First-principles data

Task: estimate the r2SCAN+rVV10 result for an interstitial Ag atom (Ag$_{\mathrm{i}}$) in Hg$_3$Te$_2$Se (space group C2, no. 5).
Answer: volume that one added Ag atom takes up 7.8 Å³ and change of the cell's net moment with one Ag atom added 0.00 μB

Task: estimate the r2SCAN+rVV10 result for an interstitial Ag atom (Ag$_{\mathrm{i}}$) in ordered Mg$_{0.75}$Hg$_{0.25}$Se (space group P$\bar{4}$3m, no. 215).
Answer: volume that one added Ag atom takes up 22.1 Å³ and change of the cell's net moment with one Ag atom added 0.00 μB

Task: estimate the r2SCAN+rVV10 result for an interstitial Ag atom (Ag$_{\mathrm{i}}$) in Sn$_3$Cd$_4$PbLi$_8$Te$_{16}$ (space group P$\bar{4}$m2, no. 115).
Answer: volume that one added Ag atom takes up 20.4 Å³ and change of the cell's net moment with one Ag atom added 0.87 μB

Q: What does r2SCAN+rVV10 give for an interstitial Ag atom (Ag$_{\mathrm{i}}$) in TiIn$_4$Se$_2$S$_6$ (space group R3m, no. 160)?
A: The volume that one added Ag atom takes up is 12.6 Å³ and the change of the cell's net moment with one Ag atom added is 0.95 μB.

Task: estimate the r2SCAN+rVV10 result for interstitial Ag in Zr2SeS3 (space group Imm2).
Answer: volume that one added Ag atom takes up 12.3 Å³ and change of the cell's net moment with one Ag atom added 0.00 μB

Q: What does DFT-r2SCAN give for an interstitial Ag atom (Ag$_{\mathrm{i}}$) in InMoP$_3$O$_{12}$ (space group R$\bar{3}$, no. 148)?
A: The volume that one added Ag atom takes up is 10.4 Å³ and the change of the cell's net moment with one Ag atom added is 1 μB.

Task: estimate the r2SCAN+rVV10 result for an interstitial Ag atom (Ag$_{\mathrm{i}}$) in CdHg$_2$MgTe$_4$ (space group I$\bar{4}$2m, no. 121).
Answer: volume that one added Ag atom takes up 17.9 Å³ and change of the cell's net moment with one Ag atom added 0.00 μB

Q: What does DFT-r2SCAN give for interstitial Ag in In4Se3S3 (space group I41md)?
A: The volume that one added Ag atom takes up is 3.0 Å³ and the change of the cell's net moment with one Ag atom added is 0.00 μB.

Task: estimate the DFT-r2SCAN result for an interstitial Ag atom (Ag$_{\mathrm{i}}$) in SnIn$_2$HgS$_6$ (space group I4$_1$/amd, no. 141).
Answer: volume that one added Ag atom takes up 9.5 Å³ and change of the cell's net moment with one Ag atom added 0.00 μB

Q: What does DFT-r2SCAN give for interstitial Ag in Lu7InCr12O48 (space group C2)?
A: The volume that one added Ag atom takes up is 7.3 Å³ and the change of the cell's net moment with one Ag atom added is 0.92 μB.

Task: estimate the r2SCAN+rVV10 result for an interstitial Ag atom (Ag$_{\mathrm{i}}$) in In$_2$Mg$_{29}$Te$_{32}$ (space group P$\bar{4}$2m, no. 111).
Answer: volume that one added Ag atom takes up 24.9 Å³ and change of the cell's net moment with one Ag atom added 0.73 μB

Task: estimate the r2SCAN+rVV10 result for an interstitial Ag atom (Ag$_{\mathrm{i}}$) in Li$_3$SbSe$_4$ (space group Pmn2$_1$, no. 31).
Answer: volume that one added Ag atom takes up 11.1 Å³ and change of the cell's net moment with one Ag atom added 0.00 μB

Task: estimate the r2SCAN+rVV10 result for an interstitial Ag atom (Ag$_{\mathrm{i}}$) in BeCd$_3$Te$_4$ (space group P$\bar{4}$3m, no. 215).
Answer: volume that one added Ag atom takes up 18.1 Å³ and change of the cell's net moment with one Ag atom added 0.00 μB

Task: estimate the DFT-r2SCAN result for an interstitial Ag atom (Ag$_{\mathrm{i}}$) in GaF$_3$ (space group Cmcm, no. 63).
Answer: volume that one added Ag atom takes up 6.5 Å³ and change of the cell's net moment with one Ag atom added 0.81 μB

Task: estimate the r2SCAN+rVV10 result for an interstitial Ag atom (Ag$_{\mathrm{i}}$) in ZnHgSeS (space group R3m, no. 160).
Answer: volume that one added Ag atom takes up 19.0 Å³ and change of the cell's net moment with one Ag atom added 0.00 μB

Task: estimate the r2SCAN+rVV10 result for an interstitial Ag atom (Ag$_{\mathrm{i}}$) in In$_7$TlTe$_8$Se$_4$ (space group P1, no. 1).
Answer: volume that one added Ag atom takes up 13.8 Å³ and change of the cell's net moment with one Ag atom added 0.00 μB